## S1 Se3 Ti1 W1 (#12), at 1 GPa
r²SCAN+D3(BJ) results
maximum first-shell S–neighbour separation r_max: 2.489 Å
volumetric strain: -2.248 %

## Au2 Ba1 S3 Se1 Si1 (#5), C2 ordered phase, 50% dissimilar pairs
PET-OMat-S (machine-learned potential) results
polycrystalline transverse sound velocity: 1.266 km s⁻¹
elastic Debye temperature θ_D: 142.5 K